Computed values

Measurements on unstrained FeSb3 (skutterudite, Im-3) find a = 9.212 Å. When FeSb₃ (Im-3) (uniaxial [111] strain of -0.8%) is calculated with PBE, the a is 9.174 Å, the mass density is 7.247 g/cc, the ⟨dNN⟩ is 2.549 Å, the minimum first-shell distance around Sb is 2.547 Å, the first-shell Sb bond distance (max.) is 2.554 Å and the mean ε_trans is 0.251 %.